Calculated properties

Crystal & Space group & Case & Theory & Remark & Result \\
\hline
rock-salt ZrN & Fm-3m & S migration by the vacancy mechanism, path: the lowest for long-range travel, on N's site, paired with a vacancy of N & r2SCAN & a rival form or path lies close; not checked against measurements & migration volume (positive if pressure raises the barrier) 3.8 Å³; lowest slope of migration energy vs. tensile biaxial strain in the (001) plane among hop orientations -402 meV/%; rate of change of the diffusion barrier with equibiaxial tensile strain in the (001) plane, highest value over orientations 52 meV/%; smallest signed change in migration barrier per unit tensile strain over all orientations, uniaxial stress along [100] -166 meV/%; max. dE_m/dε over orientations (uniaxial stress ∥ [100], tensile ε > 0) 209 meV/% \\
bare TiN(100) & - & reaction HfCl4 → HfCl3* + Cl* at a full inhibitor layer of pyridine (bound by pyridine → C5H4N* + ½ H2; 4.5 per nm²), 1.78 nm² cell & r2SCAN+rVV10 & not checked against measurements; other bonds change too; the inhibitors move aside, over an unknown barrier & adsorbed-product state energy with respect to the isolated reactants -0.11 eV \\
isolated neutral Mg–Hf atom pair & - & lowest potential curve found, separated-atom asymptote set to zero & scalar-relativistic MP2 & not checked against measurements; lacks spin-orbit coupling, which matters here & V(r = 0.9 Å) 157.3 eV; V(r = 1 Å) 106.1 eV; V(r = 1.1 Å) 70.89 eV; V(r = 1.2 Å) 47.79 eV; V(r = 1.3 Å) 32.65 eV; V(r = 1.4 Å) 22.43 eV \\
surface reaction CF2C(O)O_ads → CFC(O)O_ads + F_ads on single-crystal Ru(0001) & - & - & rev-vdW-DF2 & - & dTS(C-F), breaking bond 1.92 Å; modulus of the imaginary harmonic frequency of the transition structure on a rigid slab 291 cm-1; net Bader charge on the adsorbate in the activated complex -1.21 e; change in forward activation energy on including zero-point energy -0.05 eV \\
gas-phase reaction In(acac) → In + acac & - & acac: acetylacetonato & r2SCAN-D4//PBE0-D3(BJ) & not checked against measurements; spin-orbit coupling is treated only roughly & bond dissociation enthalpy, ΔH_298 374.9 kJ/mol \\
otherwise H-saturated Si(110) surface & - & band of the bend of H bonded to Ge and Si (mixed with the bend of SiH bonded to three Si; the lower in wavenumber of 2 such; one mode per cell) at the reacting site after the step GeH3* → GeH* + H2(g) (at two bonded surface atoms (Si-GeH3 and Si-H)), in-plane cell area of 1.3 nm² & r2SCAN+rVV10 & the product may have lower forms & harmonic vibrational frequency 644 cm-1; harmonic frequency with H replaced by D 470 cm-1 \\
an isolated pair of neutral S and Fe atoms & - & lowest electronic state found, relative to the separate atoms & scalar-relativistic LDA & not checked against measurements & V(r = 0.5 Å) 814.1 eV; V(r = 0.6 Å) 470.8 eV; V(r = 0.7 Å) 273.6 eV; V(r = 0.8 Å) 153.4 eV; V(r = 0.9 Å) 87.77 eV; V(r = 1 Å) 52.24 eV \\
ionizing collision of an electron with a free SiS2 molecule producing SiS + S⁺ + 2e & - & - & ωB97M-V//ωB97X-D3(BJ) & not checked against measurements & thermochemical onset at 0 K 13.78 eV \\
hydroxylated ZrO2(-111) in the monoclinic phase, with 4.5 bridging OH/nm² & - & reaction O-H* + MoCl5 → O-MoCl4* + HCl at a full inhibitor layer of aniline (bound by aniline + OH* → C6H6N* + H2O; 2.3 per nm²), less one molecule per cell,, A = 1.33 nm² per cell & rev-vdW-DF2//r2SCAN+rVV10 & not checked against measurements; its electronic state is in doubt & transition-state energy relative to the separated reactants -1.46 eV; reaction barrier from the adsorbed state 0.59 eV; transition-state energy difference between the inhibited and uninhibited surfaces (inhibited − uninhibited, each at its best site) 0.24 eV \\
zincblende GaN with 50% Y cation substitution & - & unstressed, disorder represented by a single Ga24Y24N48 quasirandom cell & HSE06 on r2SCAN+rVV10 geometries & this method missed its lab check & calculated electronic band gap (counting any defect levels) 2.8 eV \\
the gas-phase reaction Al(EtCp)I2 → AlHI2 + cyclo[C(CHCH3)CHCHCHCH] & - & - & optB88-vdW//PBE0-D3(BJ) & the same calculation in ωB97M-V missed its lab check on main-group barriers; the saddle lies below the separated products; a bond opens before this saddle, over an unknown barrier & Eyring activation enthalpy at 298 K (single step) 141.4 kJ/mol \\
gas-phase reaction HfCpCl3 + SiH(NH2)3 → HfHCpCl2 + SiCl(NH2)3 & - & second reactant: a molecular model of a hydride on nitride; surface modeled: silicon nitride & CCSD(T)//ωB97X-D3(BJ) & not checked against measurements & ΔrH(298 K) 77.8 kJ/mol \\
gas-phase dissociative electron attachment e⁻ + TiCp2Me2 → TiCpMe2⁻ + Cp & - & - & PBE0-D3(BJ)//ωB97X-D3(BJ) & not checked against measurements & thermochemical onset at 0 K 2.49 eV \\
free-standing (101) slab of monoclinic (P21/c) HfO2 with 8 cation layers & - & H2O coverage of 2 per 41 Å² on each side & r2SCAN+rVV10 & the same calculation in HSE06 missed its lab check; sensitive to the arrangement of H; the k-mesh can miss a band edge & ionization energy from the bulk VBM averaged over both surfaces 7.11 eV \\
bare W(110) surface & - & bis(ethylcyclopentadienyl)ruthenium adsorbed on a full inhibitor layer of 3-hexyne (bound by hexyne → C6H9* + ½ H2; 3.4 per nm²), less one molecule per cell,, A = 1.48 nm² per cell & optB88-vdW//r2SCAN+rVV10 & not checked against measurements & molecular E_ads, negative for exothermic adsorption -1.07 eV \\
tetragonal CuAl2 (copper dialuminide) & I4/mcm & Mo_Al-O_i pair, θ phase structure, 96-site supercell, 2.24 Å apart, sharing no host neighbours, O beside 3 Al & r2SCAN & - & shortest oxygen-aluminum distance 1.85 Å \\
amorphous In-Ga-O with In:Ga = 1:2 & - & O atom (bonded to 2 In and 1 Ga at 1.93 to 2.15 Å), defect-free, melt-quenched sample 1 & r2SCAN with semicore states & such values missed their lab check; a learned potential made the glass & oxygen-17 quadrupolar coupling C_Q -2.98 MHz \\
amorphous Ga-Zn-O with Ga:Zn = 1:1 & - & Zn atom (bonded to 5 O; to 4 O without the defect; 3.53 Å from the defect) at interstitial H (charge -1; as a hydroxyl; nearest metals Zn at 2.5 Å, Ga at 2.6 Å, Zn at 2.6 Å, Zn at 2.6 Å and Zn at 2.6 Å) & r2SCAN & not checked against measurements; a learned potential made the glass; it may ionize in a larger cell; metals trap two of the electrons, and in HSE06 such forms are almost never as stable as charge +1; includes a lasting rearrangement of the glass; without the cell's charged background, about 0.2 eV higher per unit of positive charge; with the core hole its sign may differ & initial-state chemical shift of the Zn 1s binding energy from its mean in the defect-free film -0.11 eV; initial-state Zn 1s core-level binding energy shift relative to the same atom in the defect-free structure 0.04 eV \\
isolated neutral Ca–Pb atom pair & - & lowest state found, impact parameter b = 0, vs. Ecm & scalar-relativistic MP2 & not checked against measurements; lacks spin-orbit coupling, which matters here & r_min at 1 eV 2.341 Å; r_min at 3 eV 2.152 Å; r_min at 10 eV 1.814 Å; r_min at 30 eV 1.501 Å; r_min at 100 eV 1.171 Å \\
surface reaction Si2H6* → SiH3SiH2* + H* on the Si-terminated MnP-type RhSi(011) surface (axes b < a < c) & - & - & r2SCAN+rVV10//rev-vdW-DF2 & not checked against measurements; an adsorbate has partly split & energy of reaction with all species adsorbed separately -1.19 eV \\
isolated neutral B–Si atom pair & - & lowest state found, impact parameter b = 0, vs. Ecm & scalar-relativistic Hartree-Fock & not checked against measurements & r_min at 1000 eV 0.269 Å; r_min at 3000 eV 0.1448 Å \\
the reaction CH2CHCH* → CHCHCH* + H* on Al-terminated RuAl(100) & - & - & rev-vdW-DF2 & - & dTS(C-H), breaking bond 1.87 Å; modulus of the imaginary harmonic frequency of the transition structure on a rigid slab 761 cm-1; net Bader charge on the adsorbate in the activated complex -2.27 e; change in forward activation energy on including zero-point energy -0.17 eV \\
α-cristobalite SiO2(101) with 4.9 single silanols per nm² & - & reaction O-H* + NiCp2 → O-Ni(C5H5)* + CpH (first ligand exchange), 1.63 nm² cell & HSE06-D3(BJ)//r2SCAN+rVV10 & not checked against measurements & energy of adsorption before reaction, with negative values for bound states -0.71 eV; energy change on going from the separated reactants to the separated products 0.42 eV; E(separated products, best site found) − E(separated reactants) 0.24 eV; reaction energy excluding product desorption (separated reactants to adsorbed products) -0.25 eV; desorption energy of the gaseous product 0.68 eV \\
gaseous ReO(NMe2) & - & name: (dimethylamido)oxorhenium & r2SCAN-D4//ωB97X-D3(BJ) & the singlet is spin-contaminated, so the true gap is probably about twice this & singlet energy relative to the triplet (without ZPE) 0.13 eV \\